DFT results

cubic Ni$_7$LaO$_{12}$ (Im$\bar{3}$), P = 3 GPa | DFT (PBEsol) | net spin moment 0.19 μB per atom
SmIn2O4Cl (P4/mmm), on the lattice of SmBi2O4Cl | hybrid DFT (HSE06) | net spin moment 0.62 μB per atom
tetragonal CoNi$_3$Mn (I4mm) | DFT (r2SCAN) | net spin moment 1.57 μB per atom
tetragonal AlAg$_3$Mn$_2$ (P4mm) | DFT (PBEsol) | net spin moment 1.12 μB per atom
tetragonal MnCs$_2$F$_5$ (P4/mmm), (001) in-plane biaxial strain of +0.5% | B1WC (remark: not the ground state) | net spin moment 0.50 μB per atom
tetragonal Ni$_5$Mn$_4$ (I4/mmm) | DFT (r2SCAN) (remark: not the ground state) | net spin moment 2.02 μB per atom
CaMnCl5 (C2/c) | DFT (r2SCAN) | net spin moment 0.57 μB per atom
CrNi3As2 (Ibam) | DFT (r2SCAN) | net spin moment 0.44 μB per atom
rhombohedral SmRbO$_2$ (R$\bar{3}$m), +0.75% uniaxial strain parallel to [0001] | DFT (PBEsol) | net spin moment 1.25 μB per atom
orthorhombic Al$_2$Hg$_2$FeMn$_3$ (Fmmm) | optPBE-vdW | net spin moment 1.37 μB per atom
cubic Pd$_7$Co (Fm$\bar{3}$m) | PBEsol+SOC (remark: doubtful) | net spin moment 0.49 μB per atom
monoclinic RuLi$_5$O$_4$ (C2/m) | PBEsol+SOC | net spin moment 0.30 μB per atom
D03-ordered AlFe$_3$, (111) in-plane biaxial strain of +1% | DFT-LDA | net spin moment 1.26 μB per atom; vs experimental value: unstrained AlFe3 (Fm-3m): saturation moment per atom 1.3 μB
monoclinic Ni$_3$Pt$_3$Co$_2$ (Cm) | DFT (PBEsol) | net spin moment 0.81 μB per atom
TaMoCo4Al2 (P4/mmm) | WC | net spin moment 0.53 μB per atom
zircon VGdO$_4$, (100) in-plane biaxial strain of -1.5% | DFT (PBEsol) | net spin moment 1.17 μB per atom